Task: estimate the r2SCAN meta-GGA result for cubic zirconium(IV) carbide (ZrC) (space group Fm-3m, cubic) (under uniaxial tension along [100], all other stress components relaxed) (remark: not checked against measurements; approximate; only a few wavevectors were tested).
Answer: ideal strength (true stress, limited by phonon instability) 23.3 GPa and tensile engineering strain at first instability 8.6 %